Computed values

Within PET-MAD-S 1.6 (machine-learned potential), Au2CdGeTe4 (#121) is found to have a formation energy of -0.15 eV/atom.
Within WC, Ti6HfNb2In3 (#65) is found to have a density of states within about 0.4 eV of the Fermi level of 1.208 states/eV per atom.